First-principles data

When a Zn atom (bonded to 4 O; 3.33 Å from the defect) at interstitial H (charge -1; as a hydroxyl; nearest metals Ga at 2.4 Å, Zn at 2.6 Å, In at 2.8 Å, Ga at 3.1 Å and Zn at 3.3 Å) in amorphous InGaZnO4 (a-InGaZnO4) is calculated with r²SCAN (remark: such values missed their lab check; a learned potential made the glass; metals trap two of the electrons, and in HSE06 such forms are almost never as stable as charge +1; includes a lasting rearrangement of the glass), the quadrupole coupling C_Q of ⁶⁷Zn is 27.6 MHz and the field-gradient asymmetry η is 0.13.